Simulation summary

A two-dimensional crystal of cadmium difluoride was studied in LDA, where its E_f equals -2.10 eV per atom. Within r2SCAN+rVV10, PtMnS4 in C2/m is found to have a shear modulus (VRH average) of 26.08 GPa, an isotropic Young's modulus in the Voigt–Reuss–Hill (VRH) scheme of 64.59 GPa, a maximum local spin moment of 3.204 μB and a Voigt-Reuss-Hill Poisson ratio ν_VRH of 0.238.